First-principles data

* MgRu2B2 (P4/mbm): r²SCAN+SOC calculated energy band gap 0.00 eV
* Al6PAs5 (C222), -1.5% (001) biaxial strain: HSE06 calculated smallest valence-to-conduction band gap at the same k-point 2.139 eV
* NbVCN (P-6m2): HSE12s maximum site-projected spin moment 1.488 μ_B
* CdB2GeO6 (R-3): AM05 (remark: doubtful) hole effective mass (harmonic mean over directions) 1.651 m_0
* Sn2Au4SbBi (I4/mmm): HSE06 (remark: doubtful) electronic DOS in a window of about ±0.2 eV centered on the Fermi energy 0.372 states/eV per atom
* 2H-tungsten(IV) selenide, shear strain of +4.5% between the [11-20] and [0001] directions: DD-r²SCANH calculated energy band gap 1.51 eV [lab value: WSe2 (P63/mmc): band gap = 1.2 eV (n-type)]
* KLiPdF6 (P312): PBEsol modulus of rigidity (Hill average) 13.09 GPa, Hill-averaged Young's modulus 33.99 GPa, elastic tensor component C11 47.95 GPa, elastic tensor component C12 20.06 GPa, elastic tensor component C13 19.19 GPa
* AuAt (F-43m): PET-MAD-S 1.6 (machine-learned potential) polycrystalline longitudinal sound velocity 2.198 km s⁻¹, transverse elastic wave velocity in the polycrystal 0.766 km s⁻¹, θ_D^el 77.80 K
* Ga3P2As (Imm2), fixed Al3P2As cell: MGGAC calculated smallest valence-to-conduction band gap at the same k-point 2.481 eV
* iron palladium (I4_1/amd): OFR2 electronic DOS in a window of about ±0.2 eV centered on the Fermi energy 0.927 states/eV per atom, average Fermi velocity 3.072 10⁵ m/s, spin polarisation near the Fermi level -71.34 %, maximum site-projected spin moment 2.989 μ_B [lab value: FePd (CuAuI type, P4/mmm): ordered moment = 2.85 μB (for Fe)]
* SrRuO4F (C2/m): LDA net spin moment 0.14 Bohr magnetons per atom
* lithium zirconium oxide (Cmmm): HSE06 volume per atom 10.7 A^3/atom
* MgZn5S2Se4 (Cm), ε = -1.5% along [001], all other strain components zero: PBEsol E(ε) − E(0) 1.887 meV/atom, axial stress under uniaxial loading (tensile positive) -1.857 GPa
* KLaPbF6 (P3): EV93 calculated smallest valence-to-conduction band gap at the same k-point 5.276 eV
* SrBa3S4 (R-3m), on the lattice of SrPb3S4: r2SCAN ⟨d_NN⟩ 2.985 angstrom, mean bond length between the Ba site and its 6 nearest neighbours 3.031 angstrom
* NiAs-type baria, -1.2% uniaxial strain parallel to [1-100]: WC volume per atom 20.1 A^3/atom
* AlGaAsSb (Cc): B3PW91 calculated energy band gap 1.90 eV
* HfTiMoPd (P4mm): PBEsol bulk modulus B_0 173 GPa
* V2PdCuS4 (P-3m1): PET-MAD-S 1.6 (machine-learned potential) modulus of rigidity (Hill average) 44.68 GPa, Hill-averaged Young's modulus 117.9 GPa, elastic tensor component C11 169.9 GPa, elastic tensor component C12 48.51 GPa, elastic tensor component C13 52.68 GPa, elastic tensor component C33 403.1 GPa
* B3 zinc monoxide, ε = +2.4% along [001], all other strain components zero: HSE06 calculated energy band gap 2.31 eV [lab value: unstrained ZnO (zinc blende, F-43m): band gap = 3.27 eV]
* B3AlPSb3 (R3m): MACE-MPA-0 (machine-learned potential) volume per atom 18.8 A^3/atom
* Ta2WAl (Fm-3m): HSE06 (remark: without LO-TO splitting) highest optical phonon frequency at Γ 309 cm^-1
* SrAl2 (P6/mmm): LDA calculated energy band gap 0.00 eV
* NH4I (Imm2): PBEsol calculated smallest valence-to-conduction band gap at the same k-point 3.832 eV